Computed values

Calculations on the reaction O-H* + Ru(PhEt)(Et-chd) → O-Ru(PhEt)(Et-chd·H)* (Ru(PhEt)(Et-chd) = (1-ethyl-1,4-cyclohexadiene)(ethylbenzene)ruthenium) at a full inhibitor layer of bis(dimethylamino)dimethylsilane (bound by SiMe2(NMe2)2 + H* → SiC4H12N* + C2H7N; 0.7 per nm²) on methylated amorphous SiO2 with 2.8 Si-CH3/nm² and 1.4 OH/nm² (model of SiOCH) (supercell area 1.45 nm², p_gas = 10 Pa) with transition-state theory on r2SCAN+rVV10 (remark: not checked against measurements; one patch of a glass that a learned potential made; the product can fall back, so it assumes a further step that takes 1 s; the slab may have a lower form; with estimated vibrations) yield a log10 of the net rate per site in s⁻¹, ignoring competing reactions (150 °C) of -17.2, a log10 of the net rate per site in s⁻¹, ignoring competing reactions (250 °C) of -16.2 and a log10 of the net rate per site in s⁻¹, ignoring competing reactions (350 °C) of -16.2. With transition-state theory on ωB97M-V//r2SCAN+rVV10, we obtain for the reaction N-H* + Hf(NEtMe)4 → N-Hf(NEtMe)3* + HNEtMe (Hf(NEtMe)4 = tetrakis(ethylmethylamido)hafnium) at a full inhibitor layer of acetylacetone (enol) (bound by Hacac + NH2* → C5H7O2* + NH3; 3.4 per nm²), less one molecule per cell, on a-Si3N4 with 4.3 NH2/nm² and 4.3 NH/nm² (supercell area 1.16 nm², p_gas = 10 Pa) (remark: not checked against measurements; crowded by its periodic images; from a constrained structure, not a true saddle; its edge-sharing tetrahedra may be unusually reactive; one patch of a glass that a learned potential made; the slab has a lower form; with estimated vibrations) a log10 of the net rate per site in s⁻¹, ignoring competing reactions (150 °C) of -20.4, a log10 of the net rate per site in s⁻¹, ignoring competing reactions (250 °C) of -17.4 and a log10 of the net rate per site in s⁻¹, ignoring competing reactions (350 °C) of -15.3. With transition-state theory on optB88-vdW//r2SCAN+rVV10, we obtain for the reaction Hf(NMe2)4 → C8H23HfN4* + H* (by C-H scission; Hf(NMe2)4 = tetrakis(dimethylamido)hafnium) at a full inhibitor layer of 3-hexyne (bound by hexyne → C6H9* + ½ H2; 3.3 per nm²), less one molecule per cell, on Mo(110) (clean surface) (supercell area 1.54 nm², p_gas = 10 Pa) (remark: not checked against measurements; assumes that the H is carried off; with estimated vibrations) a log10 of the net rate per site in s⁻¹, ignoring competing reactions (150 °C) of -2.2, a log10 of the net rate per site in s⁻¹, ignoring competing reactions (250 °C) of -3.0 and a log10 of the net rate per site in s⁻¹, ignoring competing reactions (350 °C) of -3.4. Calculations on the reaction SiH3(NiPr2) → SiH3* + NiPr2* (SiH3(NiPr2) = (diisopropylamino)silane) on bare Ru(0001) (1.01 nm² cell, gas at 10 Pa) with transition-state theory on rev-vdW-DF2//r2SCAN+rVV10 (remark: this method missed its lab check on sticking probabilities; a lower, reacted state exists; other bonds change too; with estimated vibrations) yield a log10 of the net rate per site in s⁻¹, ignoring competing reactions (150 °C) of 4.3, a log10 of the net rate per site in s⁻¹, ignoring competing reactions (250 °C) of 4.3, a log10 of the net rate per site in s⁻¹, ignoring competing reactions (350 °C) of 4.3 and a log10 of the net rate per site in s⁻¹, ignoring competing reactions (450 °C) of 4.2.